Calculated properties

Within HSE06, a C vacancy with added 3 H near the interface of SiO2 on the polar faces of 4H-SiC (3.8 Å inside 4H-SiC from interface 1, SiO2/4H-SiC on the (0001) Si face) (remark: one site in one model) is found to have a net spin moment (charge state -1) of 0.00 μB. An O atom (bonded to 3 In and 1 Zn; 3.40 Å from the defect) at an O vacancy holding one H (charge +1; as H on metal; the missing O was bonded to 3 In and 1 Zn; nearest metals In at 2.2 Å, In at 2.3 Å, Zn at 2.7 Å, In at 2.7 Å and Zn at 3.6 Å) in non-crystalline In–Ga–Zn oxide with [In]:[Ga]:[Zn] = 10:1:1 was studied in LAK on r2SCAN geometries (remark: such values missed their lab check; a learned potential made the glass), where its quadrupole coupling C_Q of ¹⁷O equals 2.15 MHz. Within r2SCAN+rVV10, a single Ni atom adsorbed on W(110) precovered with a (2×1) half monolayer of O in threefold hollows (not reacted with the substrate) (remark: this method missed its lab check) is found to have a binding energy against the free atom (positive if bound) of 3.88 eV. Within r2SCAN, an O atom (bonded to 3 In and 1 Zn; 3.27 Å from the defect) at an O vacancy with one H 2.9 Å away (charge -1; as H on metal; the missing O was bonded to 2 In, 1 Ga and 1 Zn; the metals nearest to the vacant site are Ga at 1.6 Å, In at 1.9 Å, Zn at 2.3 Å, In at 2.3 Å and Zn at 3.0 Å) in non-crystalline In–Ga–Zn oxide with [In]:[Ga]:[Zn] = 2:1:1 (remark: such values missed their lab check; a learned potential made the glass; it may ionize in a larger cell; metals trap two of the electrons, and in HSE06 such forms are almost never as stable as charge +1) is found to have a quadrupole coupling C_Q of ¹⁷O of 1.12 MHz and a field-gradient asymmetry η of 0.87.